DFT results

1. dissociative ionization of gaseous RuBr$_2$(CO)$_3$ by electron impact to give RuBr$_2$(CO)$_2$ + CO⁺ + 2 e⁻: ωB97M-V//ωB97X-D3(BJ) (remark: not checked against measurements) thermochemical threshold energy at 0 K 15.43 eV
2. SiO$_2$/4H-SiC(11-20) stack, Si atom (bonded to 3 C at 1.91 to 2.07 Å; 0.0 Å from the defect's centre; 0.6 Å into the 4H-SiC from the interface) at a Si dangling bond (backed by three C) (charge -1; 0.6 Å into the 4H-SiC from the interface) in a stack: PBEsol ΔSCF on HSE06 geometries (remark: atoms' shifts narrowly missed their lab check; one small model of the interface; the frozen core made Si's shifts 12% too large in test molecules) core-level Si 2p binding-energy shift (relative to the mean line inside the 4H-SiC without the defect) -2.06 eV, initial-state part of the Si 2p shift (relative to the mean line inside the 4H-SiC without the defect) -1.88 eV, final-state (screening) part of the Si 2p shift (relative to the mean line inside the 4H-SiC without the defect) -0.18 eV
3. gaseous Sb(vinyl)Cl2⁻, doublet, anion of: dichloro(vinyl)antimony: ωB97X-D3(BJ) lowest Hirshfeld spin population on one Cl atom 0.04, highest Hirshfeld spin population on one Cl atom 0.05
4. TiAl$_3$ (titanium trialuminide) (I4/mmm, No. 139), interstitial N (N$_{i}$) diffusion, highest saddle point for diffusion in the (001) plane, N coordinated by 3 Al and 1 Ti: r2SCAN (remark: rough, from a coarse k-mesh) relaxation volume 10.1 Å³
5. adsorbate-free Ru(0001) against model SiOCH (methylated a-SiO$_2$, 2.8 Si-bound CH$_3$ and 1.4 OH per square nanometre), initial uptake of tricarbonyl(2,3-dimethylbutadiene)ruthenium after the inhibitor acetylacetone (enol) (100 Pa; a layer with a one-molecule gap in each cell wherever it stays), 10 Pa precursor partial pressure: transition-state theory on r²SCAN+rVV10 (no better than guessing on published processes) (remark: this method missed its lab check on sticking probabilities; first steps on ideal surfaces, not a film's selectivity; one patch of a glass that a learned potential made; the limits are for a further step that takes 1 s or no time; the slab may have a lower form; this approach missed its lab check on selectivity; uptake on Ru(0001) may be too high; uptake on SiOCH may be too low) lower limit of log10 of the uptake rate on Ru(0001) over that on SiOCH (250 °C) 12.0, lower limit of log10 of the uptake rate on Ru(0001) over that on SiOCH (350 °C) 11.1, upper limit of log10 of the uptake rate on Ru(0001) over that on SiOCH (250 °C) 13.6, upper limit of log10 of the uptake rate on Ru(0001) over that on SiOCH (350 °C) 13.7
6. gaseous Rh(allyl), name: (allyl)rhodium: ωB97M-V//ωB97X-D3(BJ) change in the cation's energy on relaxing from the neutral's geometry -0.13 eV
7. α-cristobalite SiO2(101) with 4.9 single silanols per nm², after replacing 2.5 OH per nm² by F, reaction OH(surface) + 1/2 F2(g) → F(surface) + 1/2 O2(g) + 1/2 H2(g), 1.63 nm² cell: r²SCAN+rVV10 (remark: not checked against measurements) mean reaction energy (from zero up to this coverage) -0.68 eV
8. short-circuited W(110)/Pca2_1-Hf$_{0.5}$Zr$_{0.5}$O$_2$(001)/W(110) heterostructure, 8 cation planes thick, ordered alloy, bcc W strained to fit the film, abrupt single-domain model, polarization counted from cubic fluorite, with 1/2 F added for each outermost cation at its top interface, polarized away from the top interface, at the interface that the polarization points away from: r²SCAN+rVV10 (remark: not checked against measurements) areal density of contacts from the film's Hf to the electrode's W 11.4 per nm², shortest length of contacts from the film's Hf to the electrode's W 3.16 Å, mean length of contacts from the film's Hf to the electrode's W 3.61 Å, areal density of contacts from the film's Zr to the electrode's W 11.4 per nm², shortest length of contacts from the film's Zr to the electrode's W 3.22 Å, mean length of contacts from the film's Zr to the electrode's W 3.57 Å
9. non-crystalline In–Ga–Zn oxide with [In]:[Ga]:[Zn] = 4:1:1, O atom (bonded to 4 In; to 3 In without the defect; 2.76 Å from the defect) at interstitial H (charge +1; as a hydroxyl; nearest metals Zn at 2.2 Å, Zn at 2.3 Å, In at 2.7 Å, In at 2.7 Å and In at 2.8 Å): LAK on r²SCAN geometries (remark: such values missed their lab check; a learned potential made the glass; includes a lasting rearrangement of the glass) quadrupole coupling C_Q of ¹⁷O 3.69 MHz
10. a-InGaZnO$_4$ model prepared by cooling at 3 K/ps, In atom (bonded to 5 O; 3.73 Å from the defect) at an O vacancy holding two H (charge +2; as one H on metal and a hydroxyl; the missing O was bonded to 3 Ga; nearest metals Ga at 1.6 Å, Ga at 2.1 Å, Ga at 2.7 Å, Ga at 2.9 Å and In at 3.4 Å): r2SCAN (remark: not checked against measurements; a learned potential made the glass; includes a lasting rearrangement of the glass; without the cell's charged background, about 0.2 eV higher per unit of positive charge; with the core hole its sign may differ) initial-state In 1s binding-energy shift (relative to its element's mean in the defect-free film) 0.02 eV, initial-state In 1s binding-energy shift (relative to the same atom without the defect) 0.01 eV
11. Tl-doped Ge (Fd-3m, 3.12 at.% substitutional Tl, 1.4×10²¹ cm⁻³), non-SOC calculation, ordered array of neutral impurities, host at its undoped r2SCAN lattice constants, conduction band edge defined at L: HSE06 on r²SCAN geometries (remark: not checked against measurements) Fermi level below the valence band edge 0.460 eV, Fermi level below the conduction band edge 1.010 eV
12. gas-phase abstraction reaction of TiF$_4$ with SiH$_3$ to give TiF$_3$ and SiH$_3$F: transition-state theory with Eckart tunneling on r²SCAN-D4//ωB97X-D3(BJ) (remark: not checked against measurements) log10 of the rate constant in cm³ molecule⁻¹ s⁻¹ (100 °C, high-pressure limit) -15.8, log10 of the rate constant in cm³ molecule⁻¹ s⁻¹ (200 °C, high-pressure limit) -15.0, log10 of the rate constant in cm³ molecule⁻¹ s⁻¹ (300 °C, high-pressure limit) -14.5, log10 of the rate constant in cm³ molecule⁻¹ s⁻¹ (400 °C, high-pressure limit) -14.1
13. beta-silicon nitride, B–H defect pair (B$_{Si}$–H$_{i}$), charge -1, spin 1/2, about C1 symmetry, nucleus: Si with 4 N at 1.73 to 1.76 Å, 2.57 Å from the atom with the most spin: HSE06 (remark: this charge is never the stable one; the isotropic part lacks core polarization) isotropic ²⁹Si hyperfine coupling a -3.07 MHz, axial ²⁹Si hyperfine coupling b (A∥ = a + 2b) -0.40 MHz
14. reaction Al(Me-amd)(CH3)* → Al(Me-amd)* + CH3* on Ru(10-11), Me-amd: N,N'-dimethylacetamidinate: r²SCAN+rVV10//rev-vdW-DF2 (remark: the same calculation in rev-vdW-DF2 missed its lab check) activation barrier from the adsorbed reactant 0.49 eV
15. tetragonal (P42/nmc) HfO2 with Al on 6.25% of the cation sites and Nb on 6.25% of the cation sites, clamped to the polar phase's (001) plane at -2% biaxial strain, in its own lowest orientation, one quasi-random Hf28Al2Nb2O64 cell: r²SCAN+rVV10 (remark: this method missed its lab check; the tetragonal cell is distorted, and is tetragonal only on average) mean static permittivity (at fixed strain) 28.1, static permittivity normal to the film (at fixed strain, with its fourfold axis along the film's normal) 17.4, lowest principal static permittivity (at fixed strain) 17.3, middle principal static permittivity (at fixed strain) 28.4, highest principal static permittivity (at fixed strain) 38.6
16. gas-phase protonolysis TS for Ni(CH$_2$CHCH$_2$)$_2$ + HCl → Ni(CH$_2$CHCH$_2$)Cl + CH$_3$CHCH$_2$, on the S = 0 spin surface: ωB97X-D3(BJ) H-C distance (forming bond) 1.55 Å, H-C Mayer bond order (forming bond) 0.28